At the r2SCAN+U level, V4ZnCu3O14 [No. 1] shows a mean Bader charge (Cu) of 1.32 e, a mean Bader charge (Zn) of 1.44 e, a mean Bader charge (V) of 2.31 e and a mean Bader charge (O) of -1.05 e.
According to DFT-r2SCAN, InRh5Sc2 [No. 55] has a computed band gap of 0.0 eV.
According to DFT-r2SCAN, PtAsP [P213] has a mean Bader basin volume (Pt) of 18.3 Å³, a mean Bader basin volume (As) of 16.7 Å³ and a mean Bader basin volume (P) of 15.5 Å³.
According to DFT-r2SCAN, GaRbH2AsO4F3 [No. 15] has a field gradient Vzz (As) of -4.33 ×10²¹ V/m², a field gradient's asymmetry (As) of 0.84, a quadrupole coupling size (As) of 32.6 MHz and a highest NQR line (As) of 18.1 MHz.
According to r2SCAN+U, FeTlCs2F6 [No. 225] has a bulk over shear modulus of 2.61, a longitudinal sound speed of 3.36 km/s, a transverse sound speed of 1.69 km/s, a mean sound speed of 1.90 km/s, a Debye temperature of 209 K and a minimum lattice thermal conductivity of 0.52 W/(m K).
At the DFT-r2SCAN level, Ca2MgAu4Si3 [P-4m2] shows a states at the Fermi level of 0.39 per eV per atom.
At the r2SCAN+U level, CuHg2NiF8 [P-1] shows a computed band gap of 2.1 eV.
At the r2SCAN+rVV10 level, GeSb3Se6 [No. 146] shows a states at Fermi level with spin-orbit coupling of 0.30 per eV per atom.
At the r2SCAN+U shifted to the HSE06 gap level, MgNiF4 [Cmmm] shows a refractive index at long wavelengths of 1.46, an electronic permittivity of 2.14, a refractive index at 589 nm of 1.47, a birefringence at long wavelengths of 0.026, a birefringence at 589 nm of 0.028 and a Abbe number of 89.
According to r2SCAN+rVV10, Ba5PtSe4 [I4/mmm] has a gap slope with pressure of -13.6 meV/GPa, a computed gap slope with log volume of 0.55 eV, a computed least direct gap slope with log volume of 0.97 eV and a hydrostatic bulk modulus of 40.9 GPa.
According to DFT-r2SCAN, MnNi2Te3 [No. 12] has a states at Fermi level with spin-orbit coupling of 0.66 per eV per atom.
According to DFT-r2SCAN, MgRuSbO6 [P42nm] has an electron mass (in the ab plane) of 2.1 m_e and an electron mass (along c) of 2.4 m_e.
According to r2SCAN+rVV10, cristobalite-like GeSe2 [No. 122] has a distance to the next valence band of 0.27 eV.
According to r2SCAN+U shifted to the HSE06 gap, MgNi2(PO4)2 [C2/c] has a refractive index at long wavelengths of 1.71, an electronic permittivity of 2.92, a refractive index at 589 nm of 1.73, a birefringence at long wavelengths of 0.011, a birefringence at 589 nm of 0.012 and a Abbe number of 54.
At the DFT-r2SCAN level, Al2Zn2Ce [No. 139] shows a largest spin moment within a sphere of 0.95 μB.
At the DFT-HSE06 level, TaVP3O12 [No. 161] shows a computed least direct gap of 2.66 eV and a computed band gap with spin-orbit coupling of 2.64 eV.
According to DFT-r2SCAN, AgHg2PdF8 [P2/m] has an electron effective mass of 4.20 m_e.
According to r2SCAN+rVV10, PdCrTe6 [P-1] has a formation energy of -0.2 eV/atom.
According to DFT-r2SCAN, AgTaO5Se [No. 57] has a mean Bader charge (Ag) of 0.70 e, a mean Bader charge (Ta) of 3.07 e, a mean Bader charge (Se) of 2.10 e and a mean Bader charge (O) of -1.17 e.
At the DFT-r2SCAN level, LiSr2Pt4Si3 [P-4m2] shows a states at Fermi level with spin-orbit coupling of 0.52 per eV per atom.
According to DFT-r2SCAN, BaPd2PtGa4 [R-3m] has an absorption of a small sphere in water (400 to 700 nm) of 26 μm²/μm³ and an absorption of a small sphere in water (700 to 1350 nm) of 4.9 μm²/μm³.
At the r2SCAN+rVV10 level, AmCoCsSe3 [No. 63] shows a mean Bader basin volume (Cs) of 37.6 Å³, a mean Bader basin volume (Co) of 14.2 Å³, a mean Bader basin volume (Am) of 20.3 Å³ and a mean Bader basin volume (Se) of 35.6 Å³.
At the r2SCAN+rVV10 level, PdV2Te6 [C2/m] shows a states at Fermi level with spin-orbit coupling of 0.63 per eV per atom.
At the DFT-r2SCAN level, Co6Mn6Hf [No. 71] shows a states at the Fermi level per eV per atom of its element (Hf 5d) of 0.57, a states at the Fermi level per eV per atom of its element (Mn 3d) of 0.45 and a states at the Fermi level per eV per atom of its element (Co 3d) of 0.58.
According to DFT-r2SCAN, CoGaAsO [P4/nmm] has a magnetic moment of 0.0 μB/atom.
At the DFT-r2SCAN level, the 99Ru Mössbauer parameters of RuMn4Ta5 [No. 123] shows an isomer shift against Ru metal (Ru) of 0.02 mm/s, a quadrupole coupling (Ru) of 0.06 mm/s, a field gradient Vzz (Ru) of 0.73 ×10²¹ V/m² and a field gradient's asymmetry (Ru) of 0.00.
At the DFT-r2SCAN level, Ni5Co [No. 187] shows a mean Bader charge (Co) of 0.13 e and a mean Bader charge (Ni) of -0.03 e.
According to DFT-r2SCAN, Ir3MgSi7 [No. 167] has a reflectance (450 nm) of 43 %, a reflectance (550 nm) of 42 %, a reflectance (633 nm) of 42 % and a reflectance (650 nm) of 42 %.
According to DFT-r2SCAN, PbMgLi2 [No. 225] has a formation energy of -0.3 eV/atom.
At the DFT-r2SCAN level, HfTi3Zn8 [P3m1] shows a sizes of spin moments (with spin-orbit coupling, Hf) of 0.43 μB and a net spin moment (with spin-orbit coupling) of 5.34 μB per formula unit.
At the DFT-r2SCAN level, Be13Zr [No. 226] shows a volume of 9 Å³/atom.
At the DFT-r2SCAN level, Au2LaGe2 [No. 129] shows an interband ε2 (3 eV) of 13 and an interband ε2 (5 eV) of 7.0.